First-principles data

formula & symmetry & case & method & remark & result \\
\hline
β-gallia & C2/m, No. 12 & substitutional lanthanum impurity at the gallium site, Ga(oct) site, charge state 0, [defect] = 1 × 10²⁰ cm⁻³, directional average & HSE06 (partly with r2SCAN force constants) + T-matrix and Boltzmann transport & the same calculation in r2SCAN missed its lab check & κ$_{ph}$ at 300 K for a 20 nm phonon-boundary scattering length 4.76 W/(m·K); κ$_{ph}$ at 300 K for a 100 nm phonon-boundary scattering length 6.89 W/(m·K); κ$_{ph}$ at 300 K for a 1000 nm phonon-boundary scattering length 9.54 W/(m·K) \\
3C-SiC & F-43m & H on C's site, neutral, 1 unpaired electron, H relaxed off the site & PBEsol (partly with r2SCAN force constants) + T-matrix and Boltzmann transport & the same calculation in r2SCAN missed its lab check; leaves out scattering by the defect's spin or reorientation; may not be converged in the phonon mesh; rough, as it's largely extrapolated to long waves; from a small supercell, whose images affect the defect strongly & k$_L$ (300 K, defect conc. 1e21 cm⁻³) 63.0 W/(m·K) \\
IGZO & R3m, No. 160 & substitutional tin impurity at the zinc site, orientationally averaged, ordered configuration, 1×10²⁰ cm⁻³ defects in the +2 charge state, without scattering by free carriers & r2SCAN + T-matrix and Boltzmann transport & this method missed its lab check on dopants that give free carriers; the defect's scattering is probably a little low; the real, disordered material conducts heat much less well & lattice thermal conductivity κ$_L$ at 300 K including only the force-constant perturbation of the defect 22.5 W/(m·K) \\
alpha-Al2O3 & R-3c & Nb on Al's site, charge +2, no free-carrier scattering, averaged over directions & r2SCAN + T-matrix and Boltzmann transport & this method missed its lab check on dopants that give free carriers; the defect's scattering is probably a little low; may not be converged in the phonon mesh & lattice thermal conductivity κ$_L$ (300 K, 1e17 defects/cm³) 39.5 W/(m·K); κ$_{lat}$(300 K) at a defect concentration of 1×10¹⁸ cm⁻³ 39.3 W/(m·K); lattice thermal conductivity (LTC) with 1 × 10^19 defects/cm^3 at T = 300 K 37.3 W/(m·K); phononic thermal conductivity at 300 K with 1 × 10²⁰ defects per cubic centimeter 28.1 W/(m·K); k$_L$ (300 K, defect conc. 1e21 cm⁻³) 13.8 W/(m·K) \\
wurtzite aluminium nitride & P6$_3$mc, No. 186 & chlorine interstitial, 1E20 defects/cc, defect charge +1, free-carrier scattering off & PBEsol (partly with r2SCAN force constants) + T-matrix and Boltzmann transport & the same calculation in r2SCAN missed its lab check on dopants that give free carriers; the defect's scattering is probably a little low & phonon thermal conductivity normal to the c-axis at 300 K 129 W/(m·K); c-axis lattice thermal conductivity κ$_L$ at 300 K 120 W/(m·K) \\
boron nitride & F$\bar{4}$3m, No. 216 & substitutional silicon impurity at the boron site, 1E20 defects/cc, defect charge +1, free-carrier scattering off & HSE06 (partly with r2SCAN force constants) + T-matrix and Boltzmann transport & the same calculation in r2SCAN missed its lab check on dopants that give free carriers; the defect's scattering is probably a little low & lattice thermal conductivity κ$_L$ at 300 K including only the force-constant perturbation of the defect 765 W/(m·K) \\
cubic diamond (carbon) & - & ruthenium substitutional, electrically neutral & HSE06 (partly with r2SCAN force constants) + T-matrix and Boltzmann transport & the same calculation in r2SCAN missed its lab check; rough, as it's largely extrapolated to long waves; from a small supercell, whose images affect the defect strongly & k$_L$ (300 K, defect conc. 1e21 cm⁻³) 145 W/(m·K) \\